First-principles data

Compound	Case	Functional	Remark	Average Ga 2p chemical shift at 8 gallium sites from the mean gallium binding energy in the defect-free film [eV]	min. ΔBE(Ga 2p) (8 Ga sites, vs. mean Ga BE of the defect-free film) [eV]	Ga 2p core-level binding energy shift relative to the Ga average in the defect-free film (maximum over 8 sites where the atom is Ga) [eV]	Ga 2p binding energy shift scatter (1σ, 8 sites where the selected atom is Ga) [eV]
underdense amorphous InGaZnO4 of density 5.24 g/cm³	nearest metal to an H on metal at an O vacancy holding two H (charge 0)	HSE06 ΔSCF on r2SCAN geometries	not checked against measurements; a learned potential made the glass; some sites include a lasting rearrangement of the glass	0.12	-0.10	0.28	0.16